{"formula": "reaction Rh(CH2CHCHCH2)(Cp)* + O* → Rh(CH2CHCHCH)(Cp)* + OH* on Rh(111) precovered with 10.2 O per nm²", "case": "simulation cell of 1.57 nm² in the surface plane", "xc": "RPBE//rev-vdW-DF2", "remark": "an adsorbate's ring lies on the surface, and has nearly left its metal; only an estimate, as no saddle converged; the top lies below the separated reactants or products", "barrier height from the separately adsorbed reactants [eV]": -0.21}
{"formula": "conversion of adsorbed Ru(CH3)Cl(CO)3 and adsorbed hydrogen into adsorbed RuCl(CO)3 and adsorbed CH4 on Al/Ru-terminated RuAl(110)", "xc": "RPBE//rev-vdW-DF2", "remark": "a much lower path may exist", "barrier height from the separately adsorbed reactants [eV]": 1.50}